K2Cu2IrO6 (R-3m, rhombohedral) by r2SCAN meta-GGA → volume 14.2 Å³/atom
Ag2IrO5 (C2/c) by r2SCAN meta-GGA → interband ε2 (3 eV) 3.3, interband ε2 (5 eV) 2.9